Formula  Symmetry  Functional  Remark  net magnetization [μB per atom]
MgCaGeO4  Pnma  r²SCAN  -  0.00
NaCaYCdF8  Pmmm  r²SCAN  -  0.00
GaRhTa  Pnma  r²SCAN  -  0.00
Co2CrTi3  P-3m1  r²SCAN  -  0.30
Np2Ni3Si  P63/mmc  r²SCAN  -  0.00
Nb2Te  P4/nmm  r²SCAN  the magnetic order is undecided  0.02
Ga2Ru2BaB  P4/mmm  r²SCAN  -  0.00
AgPdTb2  P4/mmm  r²SCAN  4f moments left out  0.00
TaMgLaSrO6  Pc  r²SCAN  -  0.00
CuBa2Tl2O6  I4/mmm  r²SCAN  -  0.00
InBi3O6  R-3  r²SCANh  -  0.00
MoTiN2  P-6m2  r²SCAN  the magnetic order is undecided  0.08
Bi4Sc5Se  R-3m  r²SCAN+rVV10  -  0.00
PbPt2O6  P-31m  r²SCAN  -  0.00
rhombohedral In2ZnS4  R3m  r²SCAN+rVV10  -  0.00
Ga2S3  R-3m  r²SCAN+D4  -  0.00
TiGe  Cmcm  r²SCAN+rVV10  -  0.00
Zn9Ni2Th  I41/amd  r²SCAN  -  0.00
WZr15Ca16O48  P-1  r²SCAN0  the magnetic order is undecided  0.03
HgP  C2/m  r²SCAN  -  0.00
Ga8CoSm2  P4/mmm  PBEsol  4f moments left out  0.00
PdCa16Si7O32  Cm  r²SCAN  the magnetic order is undecided  0.04
InZn2AsTe2  P3m1  r²SCAN  -  0.00
CoCaGeH  P4/nmm  r²SCAN  -  0.00
Ga5CuO8  F-43m  r²SCAN  -  0.00
CdSc2Ge2  P4/mbm  r²SCAN  -  0.00
MoIn8As7S32  I-4  r²SCAN+rVV10  the magnetic order is undecided  0.02
Ag2CaO4  I41/a  r²SCAN  -  0.00
BiAg3Se4  I-42m  r²SCAN+rVV10  -  0.00
ZrMo2O8  C2/c  r²SCANh  -  0.00
Hf48Mg15GeN16  Fmm2  PBEsol  -  0.00
Al8Ga2CuAgS16  I-4m2  HSE06  -  0.00